Simulation summary

ωB97M-V//ωB97X-D3(BJ) predicts that the dissociative (e,2e) ionization of gas-phase Rh(CO)(NH<sub>3</sub>) to CO⁺ and neutral Rh(NH<sub>3</sub>) (remark: not checked against measurements) has a thermochemical onset at 0 K of 16.58 eV.
PBE0-D3(BJ)//ωB97X-D3(BJ) predicts that the electron-induced heterolytic cleavage COBr<sub>2</sub> → CBr<sub>2</sub>⁺ + O⁻ in the gas phase (remark: not checked against measurements) has a thermochemical onset at 0 K of 14.59 eV.
r²SCAN-D4//ωB97X-D3(BJ) gives the gas-phase dissociative electron attachment e⁻ + MgMe(NH2) → Mg(NH2) + CH3⁻ (remark: not checked against measurements) a thermochemical onset at 0 K of 2.59 eV.
r²SCAN-D4//ωB97X-D3(BJ) predicts that the gas-phase ion-pair formation e⁻ + Ir(MeCp)(C2H4) → Ir(C2H4)⁺ + MeCp⁻ + e⁻ (remark: not checked against measurements) has a thermochemical onset at 0 K of 9.91 eV.
r²SCAN-D4//ωB97X-D3(BJ) predicts that the gas-phase ion-pair formation e⁻ + TiCpCl3 → TiCpCl2⁺ + Cl⁻ + e⁻ (remark: not checked against measurements) has a thermochemical onset at 0 K of 7.83 eV.
r²SCAN-D4//ωB97X-D3(BJ) predicts that the gas-phase dissociative electron attachment e⁻ + ReO2Cl → ReOCl + O⁻ (remark: not checked against measurements) has a thermochemical onset at 0 K of 5.52 eV.
B2GP-PLYP-D3(BJ)//ωB97X-D3(BJ) gives the gas-phase dissociative electron attachment e⁻ + SiEt → Si⁻ + C2H5 (remark: not checked against measurements) a thermochemical onset at 0 K of 1.48 eV.
PBE0-D3(BJ)//ωB97X-D3(BJ) predicts that the electron-impact fragmentation of GaH<sub>3</sub>(CO) gas into the anion GaH<sub>3</sub>⁻ and the cation CO⁺ (remark: not checked against measurements) has a thermochemical onset at 0 K of 13.98 eV.
ωB97M-V//ωB97X-D3(BJ) predicts that the gas-phase dissociative electron attachment e⁻ + MoCl4(PMe3) → MoCl4⁻ + PMe3 (remark: not checked against measurements; far from the other functionals) has a thermochemical onset at 0 K of -1.49 eV.
r²SCAN-D4//ωB97X-D3(BJ) gives the gas-phase dissociative electron attachment e⁻ + Zr(O)H → ZrH⁻ + O (remark: not checked against measurements) a thermochemical onset at 0 K of 7.27 eV.
CCSD(T)//ωB97X-D3(BJ) predicts that the gas-phase dissociative ionization e⁻ + GaHMe2 → GaHMe⁺ + CH3 + 2 e⁻ (remark: not checked against measurements) has a thermochemical onset at 0 K of 9.69 eV.
ωB97M-V//ωB97X-D3(BJ) predicts that Cl⁻ production by DEA to gas-phase InCl(OH) with In(OH) as the neutral fragment (remark: not checked against measurements) has a thermochemical onset at 0 K of -1.58 eV.
CCSD(T)//ωB97X-D3(BJ) predicts that the electron-impact fragmentation of IrF(NH<sub>2</sub>) gas into the positive ion IrF⁺ and the negative ion NH<sub>2</sub>⁻ (remark: not checked against measurements; a ground state's spin is unsure) has a thermochemical onset at 0 K of 12.49 eV.
B2GP-PLYP-D3(BJ)//ωB97X-D3(BJ) gives the gas-phase dissociative ionization e⁻ + Mo(NtBu)Cl → Mo(NtBu) + Cl⁺ + 2 e⁻ (remark: not checked against measurements; a ground state's spin is unsure; spin-contaminated) a thermochemical onset at 0 K of 17.94 eV.
r²SCAN-D4//ωB97X-D3(BJ) predicts that the gas-phase dissociative ionization e⁻ + Ru(allyl)2(cod) → Ru(allyl)2⁺ + cod + 2 e⁻ (cod: 1,5-cyclooctadiene) (remark: not checked against measurements) has a thermochemical onset at 0 K of 8.93 eV.
B2GP-PLYP-D3(BJ)//ωB97X-D3(BJ) gives the gas-phase ion-pair formation e⁻ + GaCl2(OSiMe3) → GaCl2⁻ + OSiMe3⁺ (rearranged) + e⁻ (remark: not checked against measurements) a thermochemical onset at 0 K of 7.45 eV.